DFT results

VASP (PBEsol with hybrid band edges) predicts that SnSe, doped with 10^18.63 cm⁻³ Na and 10^19.4 cm⁻³ Ge, grown at 300 °C with anion share 1 has a decimal logarithm of the hole number density per cubic centimetre of 18.64, an acceptor depth of 0.00163 eV and a chemical-potential supersaturation of -0.124 eV.

HSE (33% exact exchange) defect energies in mass action predicts that GaAs doped to 10^18.07 cm⁻³ with magnesium, grown at 1000 °C in 10^−4 bar of hydrogen with the anion chemical potential a fraction 0.37 of the way from the anion-poor to the anion-rich limit, and subsequently annealed at 600 °C has a decimal logarithm of the hole number density per cubic centimetre of 18.03, a log10(compensating charge concentration [cm^-3]) of 12.64 and a chemical-potential supersaturation of -0.558 eV.

Our DFT code (r2SCAN) predicts that GaAs grown at 650 °C with anion share 0.7, incorporating 40% AlAs and 10^19 beryllium atoms per cm³ has a decimal logarithm of the hole number density per cubic centimetre of 19.00, an acceptor depth of 0.0352 eV and a chemical-potential supersaturation of -0.427 eV.

Our DFT code (r2SCAN) predicts that 4H-SiC:Al ([Al] = 10^17.4 cm⁻³, growth temperature 1525 °C, anion share 1) has a decimal logarithm of the hole number density per cubic centimetre of 17.02 and a chemical-potential supersaturation of -1.55 eV.

VASP (PBEsol with hybrid band edges) predicts that ZnTe grown at 1000 °C (anion share 0.42) with As at a doping level of 10^19.33 cm⁻³ has a decimal logarithm of the hole number density per cubic centimetre of 19.32, an acceptor depth of 0.0495 eV, a log10(compensating charge concentration [cm^-3]) of 17.57 and a chemical-potential supersaturation of -0.0169 eV.

Our DFT code (r2SCAN) predicts that CuAlO2 grown in a hydrogen ambient (10^−4 bar, 1100 °C, anion share 0.6, Cu share 1) with Mg at a doping level of 10^20.66 cm⁻³ and given a post-growth anneal at 775 °C (remark: hydrogen from H2 or its compound with the anion, whichever gives it the lower chemical potential) has a decimal logarithm of the hole number density per cubic centimetre of 19.44, an acceptor depth of 0.541 eV, a log10(compensating charge concentration [cm^-3]) of 13.76 and a chemical-potential supersaturation of -0.696 eV.

VASP (PBEsol with hybrid band edges) gives germanium containing 10^20 gallium atoms per cm³ and grown at 700 °C a decimal logarithm of the hole number density per cubic centimetre of 20.00, a log10(compensating charge concentration [cm^-3]) of 12.42, a log10 of the solubility limit in cm⁻³ of 20.49 and a chemical-potential supersaturation of -0.297 eV.

VASP (PBEsol with hybrid band edges) predicts that 10^20.37 cm⁻³ Ga-doped Ge–40 at.% Si grown at a temperature of 900 °C has a decimal logarithm of the hole number density per cubic centimetre of 20.37, a log10 of the solubility limit in cm⁻³ of 20.35 and a chemical-potential supersaturation of 0.0120 eV.

Our DFT code (r2SCAN) gives MoTe2, doped with 10^20.52 cm⁻³ Nb, grown at 800 °C with anion share 0.6 a decimal logarithm of the hole number density per cubic centimetre of 20.52, an acceptor depth of 0.0649 eV, a log10 of the solubility limit in cm⁻³ of 21.07 and a chemical-potential supersaturation of -0.256 eV.

HSE (33% exact exchange) defect energies in mass action predicts that GaP grown at 750 °C (anion share 0.4) with Be at a doping level of 10^18.2 cm⁻³ has a decimal logarithm of the hole number density per cubic centimetre of 18.10 and a chemical-potential supersaturation of -0.231 eV.

HSE (33% exact exchange) defect energies in mass action gives CuI grown at 350 °C with anion share 0.81, incorporating 20% CuBr and 10^16.5 sulfur atoms per cm³ a decimal logarithm of the hole number density per cubic centimetre of 20.15, a log10(compensating charge concentration [cm^-3]) of 14, a log10 of the solubility limit in cm⁻³ of 17.44 and a chemical-potential supersaturation of -0.117 eV.

Our DFT code (r2SCAN) predicts that GaP doped to 10^18.1 cm⁻³ with magnesium, grown at 1000 °C in 10^−2 bar of hydrogen with the anion chemical potential a fraction 0.8 of the way from the anion-poor to the anion-rich limit, and subsequently annealed at 500 °C has a decimal logarithm of the hole number density per cubic centimetre of 18.00, an acceptor depth of 0.0392 eV and a chemical-potential supersaturation of -0.607 eV.

VASP (PBEsol with hybrid band edges) predicts that AlAs grown at 900 °C with anion share 0.8, incorporating 40% GaAs and 10^19.55 beryllium atoms per cm³ has a decimal logarithm of the hole number density per cubic centimetre of 19.43 and a chemical-potential supersaturation of -0.0999 eV.

VASP (PBEsol with hybrid band edges) gives ZnTe, doped with 10^16.9 cm⁻³ P, grown at 650 °C with anion share 1 a decimal logarithm of the hole number density per cubic centimetre of 16.95, an acceptor depth of 0.0447 eV, a log10(compensating charge concentration [cm^-3]) of 12.92 and a chemical-potential supersaturation of -0.197 eV.

VASP (PBEsol with hybrid band edges) predicts that InP, doped with 10^17.3 cm⁻³ Mg, grown at 950 °C with anion share 0 has a decimal logarithm of the hole number density per cubic centimetre of 17.26, an acceptor depth of 0.0331 eV, a log10 of the solubility limit in cm⁻³ of 19.98 and a chemical-potential supersaturation of -0.659 eV.

VASP (PBEsol with hybrid band edges) gives MoS2 grown at 675 °C (anion share 1) with Ta at a doping level of 10^20 cm⁻³ a decimal logarithm of the hole number density per cubic centimetre of 18.80, an acceptor depth of 0.190 eV, a log10 of the solubility limit in cm⁻³ of 20.03 and a chemical-potential supersaturation of -0.0111 eV.

VASP (PBEsol with hybrid band edges) predicts that GaAs grown at 700 °C (anion share 0.9) with Be at a doping level of 10^19.5 cm⁻³ has a decimal logarithm of the hole number density per cubic centimetre of 19.48, a log10 of the solubility limit in cm⁻³ of 19.72 and a chemical-potential supersaturation of -0.0897 eV.

VASP (PBEsol with hybrid band edges) predicts that SnS grown at 600 °C (anion share 1) with Na at a doping level of 10^19.8 cm⁻³ has a decimal logarithm of the hole number density per cubic centimetre of 19.86, a log10(compensating charge concentration [cm^-3]) of 14.56, a log10 of the solubility limit in cm⁻³ of 20.41 and a chemical-potential supersaturation of -0.251 eV.

VASP (PBEsol with hybrid band edges) predicts that CuI doped to 10^15 cm⁻³ with zinc, grown at 225 °C in 10^−3 bar of hydrogen with the anion chemical potential a fraction 1 of the way from the anion-poor to the anion-rich limit, and subsequently annealed at 200 °C (remark: hydrogen from H2 or its compound with the anion, whichever gives it the lower chemical potential) has a decimal logarithm of the hole number density per cubic centimetre of 19.11 and a log10(compensating charge concentration [cm^-3]) of 16.47.

HSE06 defect energies in mass action gives WSe2 with 15% MoSe2, doped with 10^20.67 cm⁻³ Nb, grown at 1075 °C with anion share 0.84 a decimal logarithm of the hole number density per cubic centimetre of 20.67, a log10 of the solubility limit in cm⁻³ of 20.70 and a chemical-potential supersaturation of -0.0201 eV.

VASP (PBEsol with hybrid band edges) predicts that WSe2 doped to 10^17.1 cm⁻³ with niobium, grown at 600 °C in 10^−3.5 bar of hydrogen with the anion chemical potential a fraction 0.3 of the way from the anion-poor to the anion-rich limit, and subsequently annealed at 425 °C has a decimal logarithm of the hole number density per cubic centimetre of 16.77, a log10 of the solubility limit in cm⁻³ of 20.35 and a chemical-potential supersaturation of -1.13 eV.

VASP (PBEsol with hybrid band edges) predicts that ZnTe, doped with 10^17 cm⁻³ Li, grown at 800 °C with anion share 1 and 10^−1 bar of hydrogen, annealed at 500 °C has a decimal logarithm of the hole number density per cubic centimetre of 17.35, a log10 of the solubility limit in cm⁻³ of 20.68 and a chemical-potential supersaturation of -0.814 eV.

VASP (PBEsol with hybrid band edges) gives Cu2O grown at 780 °C (anion share 0) with N at a doping level of 10^15 cm⁻³ a decimal logarithm of the hole number density per cubic centimetre of 16.59 and a log10(compensating charge concentration [cm^-3]) of 18.36.

VASP (PBEsol with hybrid band edges) gives BAs grown at 900 °C (anion share 1) with Be at a doping level of 10^19.51 cm⁻³ a decimal logarithm of the hole number density per cubic centimetre of 19.51, a log10(compensating charge concentration [cm^-3]) of 12.54 and a chemical-potential supersaturation of 0.139 eV.